Calculated properties

GGA-PBEsol gives AgGa<sub>2</sub>Sc<sub>2</sub> [P4/mbm] a volume of 18.3 Å³ per atom.
GGA-PBEsol gives an Ag<sub>Au</sub> center in AuCa<sub>4</sub>Ga<sub>3</sub> [Pmm2] (1 out of 4) a density of states within about 0.4 eV of the Fermi energy of 0.655 states/eV per atom.
MGGAC gives a (100)-oriented Al<sub>3</sub>IrLa surface [I4mm] (10.7 Å thick layer) a density of states within about 0.2 eV of the Fermi energy of 0.671 states/eV per atom.
r²SCAN gives a neutral V<sub>Ga</sub> center (site 3 of 5) in Ba<sub>2</sub>Ga<sub>7</sub>Sn [P-4m2] (30-atom host supercell, chemical potentials taken from the elemental phases) an E<sub>f</sub> of 0.53 eV.